## titanium tungsten oxide (TiWO5) (#31), biaxially strained by +0.8% in the (001) plane
PBE results
hole mass (harmonic mean over directions): 2.334 m_e
energy relative to the unstrained cell: 1.129 meV/atom
mean in-plane stress, positive in tension: 1.621 GPa

## chromium iron germanide (Cr3Fe3Ge2) (#38), shear strain of +4.5% between the [100] and [010] directions
PBEsol results
net moment: 0.77 μB/atom